Au4In2Sb (space group R-3m); r2SCAN (remark: doubtful: it relaxed to a cell whose proportions differ from the given one's by over 8%); E_f: -0.09 eV/atom
melilite-type Ba₂MgGe₂O₇, oxygen-site sulfur (SO) (next to 1 Ge), site fraction 1/14; TASK; theoretical width of the largest electronic gap close to EF: 5.210 eV; theoretical energy gap between occupied and unoccupied states: 5.210 eV
Mg4Au3As (space group R-3m); PBEsol; softest optical mode frequency at q = 0 (negative if unstable): 45.54 cm-1
Be₂Si₂SbAs₃ (space group C2, monoclinic); PBEsol; E_onset (α = 10 μm⁻¹): 2.179 eV; optical reflectivity at a wavelength of 589 nm: 41.18 %; refractive index n (λ = 589 nm): 4.554; k at 589 nm: 0.346; refractive index n (λ = 193 nm): 1.229; k at 193 nm: 2.699